Within r²SCAN, Al2Cu3PdHf2 (P3m1) is found to have a ħω_p of 3.33 eV, a root-mean-square Fermi velocity of 4.68 ×10⁵ m/s, an electrical resistivity times electron MFP of 22.0 ×10⁻¹⁶ Ω m², a minimum plasma frequency of 2.11 eV, a max. plasma freq. of 3.80 eV and a product of bulk resistivity and mean free path (ρ_0λ) along the optimal axis of 17.7 ×10⁻¹⁶ Ω m².

Within r²SCAN, In2Ag3Ba (Cmcm) is found to have a ħω_p of 3.46 eV, a root-mean-square Fermi velocity of 4.80 ×10⁵ m/s, an electrical resistivity times electron MFP of 22.9 ×10⁻¹⁶ Ω m², a minimum plasma frequency of 2.88 eV, a max. plasma freq. of 4.14 eV and a product of bulk resistivity and mean free path (ρ_0λ) along the optimal axis of 18.5 ×10⁻¹⁶ Ω m².

Within r²SCAN, Pt4Y3Ge6 (P21/m) is found to have a ħω_p of 3.76 eV, a root-mean-square Fermi velocity of 5.41 ×10⁵ m/s, an electrical resistivity times electron MFP of 20.2 ×10⁻¹⁶ Ω m², a minimum plasma frequency of 2.45 eV, a max. plasma freq. of 5.04 eV and a product of bulk resistivity and mean free path (ρ_0λ) along the optimal axis of 11.9 ×10⁻¹⁶ Ω m².

Cr5MoW4 (P4/mmm) was studied in r²SCAN, where its ħω_p equals 5.01 eV, its root-mean-square Fermi velocity equals 5.35 ×10⁵ m/s, its electrical resistivity times electron MFP equals 11.1 ×10⁻¹⁶ Ω m², its minimum plasma frequency equals 4.62 eV, its max. plasma freq. equals 5.19 eV and its product of bulk resistivity and mean free path (ρ_0λ) along the optimal axis equals 10.6 ×10⁻¹⁶ Ω m².